{"formula": "aluminium nitride (AlN)", "case": "substitutional zirconium on the aluminum site complexed with substitutional oxygen on the nitrogen site (Zr_Al–O_N), charge -1, spin 1/2, about Cs symmetry, nucleus: Al with 4 N at 1.87 to 1.89 Å, 2.95 Å from the atom with the most spin, mean of 2 alike", "xc": "HSE06", "remark": "the sign means little, as η is near 1", "quadrupole coupling eQVzz/h of ²⁷Al [MHz]": 2.46, "field-gradient asymmetry η": 0.96}
{"formula": "hafnium zirconate (HfZrO4)", "sg": "Pc", "case": "substitutional lanthanum on the zirconium site complexed with substitutional aluminum on the hafnium site (La_Zr–Al_Hf), polar orthorhombic phase, Hf and Zr in alternate (001) planes, charge -1, spin 1/2, about C1 symmetry, nucleus: Al with 5 O at 1.84 to 1.98 Å, part of the defect, 1.87 Å from the atom with the most spin", "xc": "HSE06", "remark": "this charge is never the stable one", "quadrupole coupling eQVzz/h of ²⁷Al [MHz]": 3.22, "field-gradient asymmetry η": 0.46, "net spin on the atom (in its Voronoi cell) [electrons]": -0.005, "net s spin on the atom (in its PAW sphere) [electrons]": -0.001, "net p spin on the atom (in its PAW sphere) [electrons]": -0.002, "net d spin on the atom (in its PAW sphere) [electrons]": -0.001}
{"formula": "α-Al2O3", "sg": "R-3c", "case": "Tc on Al's site, charge -1, spin 1/2, about C3 symmetry, nucleus: Al with 6 O at 1.85 to 2.00 Å, 3.54 Å from the atom with the most spin, mean of 3 alike", "xc": "HSE06", "quadrupole coupling eQVzz/h of ²⁷Al [MHz]": -6.02, "field-gradient asymmetry η": 0.29, "net spin on the atom (in its Voronoi cell) [electrons]": 0.001, "net p spin on the atom (in its PAW sphere) [electrons]": 0.001}
{"formula": "m-hafnium dioxide", "case": "substitutional lanthanum on the hafnium site complexed with substitutional aluminum on the hafnium site (La_Hf–Al_Hf), charge -1, spin 1/2, about C1 symmetry, nucleus: Al with 6 O at 1.85 to 2.22 Å, part of the defect, 1.87 Å from the atom with the most spin", "xc": "HSE06", "remark": "this charge is never the stable one", "quadrupole coupling eQVzz/h of ²⁷Al [MHz]": -4.33, "field-gradient asymmetry η": 0.38, "net spin on the atom (in its Voronoi cell) [electrons]": -0.004, "net s spin on the atom (in its PAW sphere) [electrons]": -0.001, "net p spin on the atom (in its PAW sphere) [electrons]": -0.002, "net d spin on the atom (in its PAW sphere) [electrons]": -0.001}
{"formula": "beta-trisilicon tetranitride", "case": "substitutional magnesium on the silicon site complexed with substitutional aluminum on the silicon site (Mg_Si–Al_Si), charge 0, spin 1/2, about C1 symmetry, nucleus: Al with 4 N at 1.79 to 1.96 Å, part of the defect, 4.65 Å from the atom with the most spin", "xc": "DD-PBE0 on HSE06 geometries", "quadrupole coupling eQVzz/h of ²⁷Al [MHz]": 10.6, "net spin on the atom (in its Voronoi cell) [electrons]": 0.000}
{"formula": "4H-SiC", "sg": "P63mc", "case": "Al on Si's site next to O on C's site, 4H polytype, charge 0, spin 1/2, on the hexagonal site of C and the quasi-cubic site of Si, about C1 symmetry, nucleus: Al with 1 O at 1.94 Å and 3 C at 1.95 to 1.97 Å, part of the defect, 3.31 Å from the atom with the most spin", "xc": "r2SCAN on HSE06 geometries", "quadrupole coupling eQVzz/h of ²⁷Al [MHz]": 16.5, "net spin on the atom (in its Voronoi cell) [electrons]": 0.020}